DFT results

Task: estimate the transition-state theory on r2SCAN+rVV10 (no better than guessing on published processes) result for the initial uptake of MoF6 with no inhibitor on uncovered Mo(110) compared with OH/NH-terminated β-Si₃N₄(0001) (6.0 and 6.0 per nm² respectively) (10 Pa precursor partial pressure) (remark: this method missed its lab check on sticking probabilities; first steps on ideal surfaces, not a film's selectivity; the slab has a lower form; this approach missed its lab check on selectivity; uptake on Mo(110) may be too high).
Answer: log₁₀(r(Mo(110))/r(hydroxylated Si₃N₄)), T = 250 °C 7.3, log₁₀(r(Mo(110))/r(hydroxylated Si₃N₄)), T = 400 °C 6.5 and log₁₀(r(Mo(110))/r(hydroxylated Si₃N₄)), T = 550 °C 5.9